strained cells' levels (r2SCAN, without spin-orbit coupling) gives ZrCu2Se2S (space group #12) an electron DP constant of 1.4 eV. r2SCAN predicts that Sc6ZnTe2 (space group Pnma) (remark: the magnetic order is undecided) has a maximum atomic magnetic moment μ_max of 0.09 Bohr magnetons, a saturation magnetic polarisation Js of 0.01 T, a magnitude of the spin polarisation of the Fermi-level density of states of 0.00 % and a ferromagnetic stabilization energy relative to the lowest competing magnetic order of 1 meV per magnetic atom. HSE06 gives Zn3SeS2 (space group Cc) a calculated min. direct gap of 2.99 eV and a calculated electronic band gap Eg with SOC included of 2.92 eV. r2SCAN predicts that Al6Fe6Ti (space group #71) has a ρ_calc of 5.19 g/cm3, an energy relative to the most stable decomposition products of -1 meV atom⁻¹, a cohesive energy Ec of 4.47 eV atom⁻¹ and a N(EF) of 0.36 per eV per atom.